- (001) C<sub>4</sub>MoTa<sub>4</sub> surface (I4/m): DFT (r2SCAN) (remark: on (001), C next to Mo and Ta, O to Ta) r²SCAN barrier height ΔE‡ for dissociating adsorbed CO 0.77 eV, r2SCAN final-state (FS) energy of CO split into neighbouring adsorbates -2.95 eV